ZrBa3O5 (Cm, No. 8) by HSE => net moment 0.00 μB/atom
Pt3O4 (Pm-3n, No. 223) by r²SCAN => net moment 0.00 μB/atom
Li2EuCd (Fm-3m) by r²SCAN => net moment 0.00 μB/atom
Mn4ScY (F-43m, No. 216) by r²SCAN => net moment 0.00 μB/atom
Ga4Ir4Ca (I4/mmm, No. 139) by r²SCAN => net moment 0.00 μB/atom
orthorhombic BaF2 (Pnma) by r²SCAN => net moment 0.00 μB/atom
CuAgCs2O2 (Pnnm, No. 58) by r²SCAN => net moment 0.00 μB/atom
IrOs (Pmma, No. 51) by GGA-PBE => net moment 0.00 μB/atom
PdNiCs4O4 (C2/m, No. 12) by r²SCAN+rVV10 => net moment 0.00 μB/atom
CrAs2O7 (P1, No. 1) by r²SCANh => net moment 0.20 μB/atom
EuSO4·H2O (P1, No. 1) by r²SCAN (remark: the magnetic order is undecided) => net moment 0.78 μB/atom
HfKAsTe (R3m, No. 160) by GGA-PBE => net moment 0.00 μB/atom
TaKBr3Cl3 (R3m, No. 160) by HSEsol => net moment 0.00 μB/atom
TcReSr2O6 (I4/m, No. 87) by r²SCAN => net moment 0.00 μB/atom
Mg3Tm (Pm-3m, No. 221) by r²SCAN (remark: 4f moments left out) => net moment 0.00 μB/atom
CePt2Be2 (P-3m1) by GGA-PBE => net moment 0.09 μB/atom
C2NS2Cl3 (P-1, No. 2) by r²SCAN+D3 => net moment 0.00 μB/atom
IrBe2 (I4/mmm) by r²SCAN => net moment 0.00 μB/atom
Zn3Co2Ca (P6/mmm, No. 191) by r²SCAN => net moment 0.00 μB/atom
Pt9Ca2B6 (P6/mmm, No. 191) by r²SCAN => net moment 0.00 μB/atom
VFe3O6 (Cm, No. 8) by r²SCAN+U+rVV10 (remark: the magnetic order is undecided) => net moment 0.30 μB/atom
VTeS (C2/m) by r²SCAN (remark: the magnetic order is undecided) => net moment 0.47 μB/atom
EuSrLi2P2 (P-3m1, No. 164) by r²SCAN => net moment 1.17 μB/atom
CrCoS2 (R-3m, No. 166) by GGA-PBE => net moment 0.00 μB/atom